Computed values

Within DFT-r2SCAN, an O atom (bonded to 2 In, 1 Ga and 1 Zn; 3.39 Å from the defect) at interstitial H (charge +1; as a hydroxyl; nearest metals Zn at 2.4 Å, In at 2.6 Å, In at 2.9 Å, In at 3.1 Å and Ga at 3.2 Å) in low-density a-InGaZnO4 (ρ = 5.24 g/cm³) (remark: such values missed their lab check; a learned potential made the glass) is found to have a quadrupole coupling C_Q of ¹⁷O of -3.48 MHz and a field-gradient asymmetry η of 0.34.